MoF6 adsorbed on amorphous SiO2 (OSiMe3: 2.1 nm⁻², OH: 2.1 nm⁻²), non-dissociative adsorption, θ = 0.69 nm⁻² by r²SCAN+rVV10 (remark: distant slab atoms move, so it may depend on the cell's size; one small patch, and a learned potential made the glass; the surface is metastable, as it has a lower form; at best metastable, as a reacted form is lower in r2SCAN+rVV10) → substrate deformation energy E_def,sub 0.40 eV, energy cost of distorting the adsorbate from its free geometry to its adsorbed geometry 0.96 eV, interaction energy of the strained adsorbate and surface in the distortion/interaction analysis -2.01 eV, ΔEc,nl on adsorption (nonlocal dispersion term) -0.53 eV
MeSH adsorbed on hydroxylated monoclinic ZrO2(-111), with 4.5 bridging OH per nm², non-dissociative adsorption, θ = 0.75 nm⁻² by r²SCAN+rVV10 (remark: at best metastable, as a reacted form is lower in r2SCAN+rVV10) → substrate deformation energy E_def,sub 0.10 eV, energy cost of distorting the adsorbate from its free geometry to its adsorbed geometry 0.01 eV, interaction energy of the strained adsorbate and surface in the distortion/interaction analysis -0.99 eV, ΔEc,nl on adsorption (nonlocal dispersion term) -0.26 eV, ΔZPE_ads 0.05 eV, top harmonic vibrational wavenumber of the adsorbate 3142 cm-1
clean monoclinic WO3(001) substrate after RuO4 adsorption, non-dissociative adsorption, θ = 0.92 nm⁻² by r²SCAN+rVV10 → substrate deformation energy E_def,sub 0.11 eV, energy cost of distorting the adsorbate from its free geometry to its adsorbed geometry 0.04 eV, interaction energy of the strained adsorbate and surface in the distortion/interaction analysis -1.01 eV, ΔEc,nl on adsorption (nonlocal dispersion term) -0.35 eV, ΔZPE_ads 0.03 eV, top harmonic vibrational wavenumber of the adsorbate 996 cm-1
AlMe3/Si(111):H with one H on every top Si atom, non-dissociative adsorption, θ = 0.87 nm⁻² by r²SCAN+rVV10 → substrate deformation energy E_def,sub 0.01 eV, energy cost of distorting the adsorbate from its free geometry to its adsorbed geometry 0.04 eV, interaction energy of the strained adsorbate and surface in the distortion/interaction analysis -0.45 eV, ΔEc,nl on adsorption (nonlocal dispersion term) -0.24 eV